DFT results

| crystal | symmetry | system | theory | remark | result |
|---|---|---|---|---|---|
| B2 CoTi | Pm-3m, no. 221 | (110) surface plane | RPBE | - | DFT-RPBE adsorption energy E_ads of N -1.76 eV |
| ZnLiAsO4 | I-4, no. 82 | (100) surface plane | r²SCAN+rVV10 | - | surface formation energy 0.8 J/m² |
| CaBa2O3 | P-3m1, no. 164 | - | rev-vdW-DF2 | - | volume 19 A^3/atom |
| ReV8In7O32 | C2/m, no. 12 | - | r²SCAN | the magnetic order is undecided | maximum on-site magnetic moment 1.05 μB; saturation magnetization 0.04 T; E(lowest non-FM order) − E(FM) 0.0 meV per magnetic atom |
| VBa3O5 | I4/mcm, no. 140 | - | HSE06 | - | computed minimum vertical gap between the valence and conduction bands 2.50 eV; ρ 5.75 g/cm^3; signed distance to the hull of all other phases (positive above) 6 meV atom⁻¹ |
| MgV2O6 | C2/m | - | HSEsol | - | computed minimum vertical gap between the valence and conduction bands 4.47 eV; ρ 3.21 g/cm^3; signed distance to the hull of all other phases (positive above) 9 meV atom⁻¹ |
| Sn2Nb | P6222, no. 180 | (11-20) surface plane | r²SCAN | - | surface formation energy 1.1 J/m² |
| Ru8Al7MnO32 | P-1, no. 2 | - | HSE06 | - | computed band gap E_g 0.3 eV |